Simulation summary

compound, symmetry, theory, result
La3Pd6Sn5, No. 59, r2SCAN, average Bader volume of La 22.2 Å3; average Bader volume of Pd 21.6 Å3; average Bader volume of Sn 23.1 Å3
Sc3Ir2Ga, No. 123, r2SCAN, average Bader volume of Sc 10.2 Å3; average Bader volume of Ir 25.0 Å3; average Bader volume of Ga 22.9 Å3
Ca4TeSe3, P2/c, r2SCAN+rVV10, average Bader volume of Ca 14.0 Å3; average Bader volume of Te 45.5 Å3; average Bader volume of Se 38.9 Å3
TlMgPO4·6H2O, Pmn21, r2SCAN+rVV10, average Bader volume of Tl 32.8 Å3; average Bader volume of Mg 4.6 Å3; average Bader volume of H 1.5 Å3; average Bader volume of P 2.8 Å3; average Bader volume of O 17.0 Å3
Hf2ZrNi3PdAs4, Pm, r2SCAN, average Bader volume of Hf 13.5 Å3; average Bader volume of Zr 13.9 Å3; average Bader volume of Ni 13.0 Å3; average Bader volume of Pd 18.0 Å3; average Bader volume of As 20.7 Å3
K2Na2Eu4Ta2O13, No. 15, r2SCAN, average Bader volume of K 19.2 Å3; average Bader volume of Na 8.0 Å3; average Bader volume of Eu 15.5 Å3; average Bader volume of Ta 10.4 Å3; average Bader volume of O 15.8 Å3
Cu2MgF8, No. 14, r2SCAN, average Bader volume of Cu 8.6 Å3; average Bader volume of Mg 4.6 Å3; average Bader volume of F 13.6 Å3
ErCo3B2, No. 191, r2SCAN, average Bader volume of Er 13.3 Å3; average Bader volume of Co 11.1 Å3; average Bader volume of B 8.3 Å3
Sc2RuZnC, No. 123, r2SCAN, average Bader volume of Sc 11.0 Å3; average Bader volume of Ru 22.0 Å3; average Bader volume of Zn 23.4 Å3; average Bader volume of C 12.0 Å3
TiMnFeSb, No. 216, r2SCAN, average Bader volume of Ti 11.1 Å3; average Bader volume of Mn 13.7 Å3; average Bader volume of Fe 14.1 Å3; average Bader volume of Sb 22.2 Å3
RuZn2, No. 141, r2SCAN, average Bader volume of Ru 17.0 Å3; average Bader volume of Zn 12.0 Å3
IrPd2Ga2, Cmmm, r2SCAN, average Bader volume of Ir 18.0 Å3; average Bader volume of Pd 17.6 Å3; average Bader volume of Ga 10.3 Å3